Task: estimate the r²SCAN molecular dynamics result for one impact of a neutral 50 eV Ar atom on initially bare monoclinic HfO2(-111), after adding 10.7 HF per nm² (incident along the normal, on a line that passes 1.26 Å from H 0.3 Å below the top and 1.79 Å from F 0.2 Å below the top, slab at 0 K) (remark: not checked against measurements; one trajectory, not a mean).
Answer: exit angle of the HF ejected from the front (from the normal) 55 degrees, off-normal exit angle of the reflected Ar projectile 30 deg and deflection angle of the reflected Ar from its incoming direction 150 deg